DFT results

When PtNi3Ge2Si2 (space group Pm) (-1% uniaxial strain along [010]) is calculated with GGA-PBEsol, the longest distance from Ge to its first shell of neighbours is 2.877 Å and the mean transverse strain is 0.388 %.
When Pb2ZrHfO6 (space group R3m) is calculated with HSE06@PBE, the calculated band gap is 4.10 eV.
When AgAl (space group R-3m) is calculated with r²SCAN, the bulk modulus is 102 GPa.
We ran PBE+D3(BJ) on NaCl and found that its hole mass (harmonic mean over directions) is 1.293 m_e.
When CdCa3O4 (space group #65) (-1.5% uniaxial strain parallel to [100]) is calculated with GGA-PBEsol, the volume is 13.3 Å³/atom.
We ran r²SCAN on B20 CoSi (space group P213) (at 8 GPa) and found that its volume is 10.2 Å³/atom.
When SnHfSr2O6 (space group #123) (external pressure of 1.5 GPa) is calculated with HSE06@PBE, the calculated smallest direct gap is 4.553 eV.
We ran PET-OMat-S (machine-learned potential) on Al2InSc4N7 (space group #160) (+1.5% [1-100] uniaxial strain, lateral dimensions fixed) and found that its energy relative to the unstrained cell is 2.925 meV/atom and its uniaxial stress, positive in tension is 5.606 GPa.